formula  space group  method  result
Rh2Au3Zn4  P-3m1  r2SCAN meta-GGA  partial DOS of Rh 4d states at EF per eV and Rh atom 0.39; partial DOS of Au 5d states at EF per eV and Au atom 0.053; partial DOS of Zn 3d states at EF per eV and Zn atom 0.008
Y2PdAg3  Pmm2  r2SCAN meta-GGA  partial DOS of Y 4d states at EF per eV and Y atom 1.16; partial DOS of Pd 4d states at EF per eV and Pd atom 0.15; partial DOS of Ag 4d states at EF per eV and Ag atom 0.047
Sr2Cu4InSn3  P-4m2  r2SCAN meta-GGA  partial DOS of Sr 4d states at EF per eV and Sr atom 0.43; partial DOS of Cu 3d states at EF per eV and Cu atom 0.12; partial DOS of In 5s states at EF per eV and In atom 0.091; partial DOS of In 5p states at EF per eV and In atom 0.43; partial DOS of Sn 5s states at EF per eV and Sn atom 0.049; partial DOS of Sn 5p states at EF per eV and Sn atom 0.54
LaNiRhGaSb  P4/nmm  r2SCAN meta-GGA  partial DOS of Sb 5s states at EF per eV and Sb atom 0.036; partial DOS of Sb 5p states at EF per eV and Sb atom 0.32
Os3Sn7  Im-3m  r2SCAN meta-GGA  partial DOS of Os 5d states at EF per eV and Os atom 0.74; partial DOS of Sn 5s states at EF per eV and Sn atom 0.079; partial DOS of Sn 5p states at EF per eV and Sn atom 0.37
SrAuSn  P-6m2  r2SCAN meta-GGA  partial DOS of Sr 4d states at EF per eV and Sr atom 0.26; partial DOS of Au 5d states at EF per eV and Au atom 0.070; partial DOS of Sn 5s states at EF per eV and Sn atom 0.016; partial DOS of Sn 5p states at EF per eV and Sn atom 0.50
Zr2NiAs  P2_1/m  r2SCAN meta-GGA  partial DOS of Zr 4d states at EF per eV and Zr atom 0.83; partial DOS of Ni 3d states at EF per eV and Ni atom 0.51; partial DOS of As 4s states at EF per eV and As atom 0.008; partial DOS of As 4p states at EF per eV and As atom 0.071
Ti2PtAl  Immm  r2SCAN meta-GGA  partial DOS of Ti 3d states at EF per eV and Ti atom 0.87; partial DOS of Pt 5d states at EF per eV and Pt atom 0.29; partial DOS of Al 3p states at EF per eV and Al atom 0.29